First-principles data

formula, case, method, remark, mean length of the stretching bonds [Å]
α-cristobalite SiO2(101) slab bearing 4.9 single silanols (≡Si-OH) per square nanometer of surface, "band of the O-C stretch of CH3 bonded to O (mixed with the skeletal bend at Si bonded to C and three O; 2 modes per cell) at the reacting site after the step O-H* + Si(nPr)(OMe)3 → O-Si(nPr)(OMe)2* + MeOH, 1.6 nm² cell", PBEsol, the product may have lower forms, 1.431